Calculated properties

Compound  Space group  Method  Result
Na3USn2Se6  C2/m  r²SCAN+rVV10  magnetic moment per atom 0.00 Bohr magnetons per atom
Cu2Mg3(PO4)3  C2/c  HSE  computed energy gap 2.39 eV
CaPt2AlGe  P4/nmm  r²SCAN  Ge 4p PDOS per atom integrated over occupied states 3.1; barycentre of the filled part of the Ge 4p band referenced to the Fermi energy -4.04 eV
C15H16F3NO4  P-1  r²SCAN+rVV10  mean Bader effective charge QB of C 0.46 e; mean Bader effective charge QB of H 0.08 e; mean Bader effective charge QB of O -1.19 e; mean Bader effective charge QB of N -1.36 e; mean Bader effective charge QB of F -0.68 e